With rev-vdW-DF2, we obtain for CHOH adsorbed on Ru(10-15) in the presence of 1.8 preadsorbed ethylbenzene molecules per nm² (1.69 nm² cell, PhEt: ethylbenzene) a shortest C-Ru distance (adsorbate C, surface Ru) of 2.05 Å, an adsorbate C–H bond length of 1.11 Å, an adsorbate C–O bond length of 1.40 Å and an adsorbate O–H bond length of 0.98 Å.